First-principles data

Formula, Symmetry, Case, Theory, Result
Cr, Im-3m, -, r2SCAN+rVV10, DOS near EF (about ±0.4 eV) 0.664 states/eV per atom
Au4SnSb, P4mm, -, PBEsol, DOS near EF (about ±0.4 eV) 0.326 states/eV per atom; max. Γ phonon freq. (computed cell) 150.4 cm^-1
MgZn₃Zr₄Rh₄, "I4mm, #107", "-2.4% [001] uniaxial strain, lateral dimensions fixed", HSE06, DOS near EF (about ±0.4 eV) 0.431 states/eV per atom; strain energy 5.896 meV/atom; stress along the uniaxial loading direction (positive for tension) -5.000 GPa
Zr₂Ti₂SiGe, "Imma, #74", -, PBEsol, DOS near EF (about ±0.4 eV) 0.826 states/eV per atom; Hill shear modulus 60.66 GPa; Young's modulus (Voigt–Reuss–Hill average) 159.0 GPa; max. Γ phonon freq. (computed cell) 352.3 cm^-1; mixing energy relative to ZrTiSi and ZrTiGe in the P4/nmm structure 0.540 meV/atom; VRH Poisson's ratio 0.310
Ti3Sn, Cmcm, -, BEEF-vdW, DOS near EF (about ±0.4 eV) 1.215 states/eV per atom
W3SnSe4Te4, Pmm2, on the lattice of W3VSe4Te4, r2SCAN+rVV10, DOS near EF (about ±0.4 eV) 0.366 states/eV per atom
AlB3N2As2, Cmm2, -, r2SCAN, DOS near EF (about ±0.4 eV) 0.207 states/eV per atom; max. Γ phonon freq. (computed cell) 824.1 cm^-1
Ba₂Br₅, "Ibam, #72", -, r2SCAN+SOC, DOS near EF (about ±0.4 eV) 0.216 states/eV per atom
HfZr₂N₃, "P6̄m2, #187", in the HfNb₂N₃ lattice, HSE12s, DOS near EF (about ±0.4 eV) 0.249 states/eV per atom
Pt₃MoSe₂Te₆, "P3m1, #156", -, r2SCAN+rVV10, DOS near EF (about ±0.4 eV) 0.452 states/eV per atom
Y₄AsBiSb₂, "Cmmm, #65", -, r2SCAN, DOS near EF (about ±0.4 eV) 0.133 states/eV per atom; max. Γ phonon freq. (computed cell) 190.7 cm^-1; mixing energy relative to Y₄AsSb₃ and Y₄AsBi₃ in the Cmmm structure -6.379 meV/atom
Mn2B, I4/mcm, -, PBEsol+SOC, DOS near EF (about ±0.4 eV) 0.987 states/eV per atom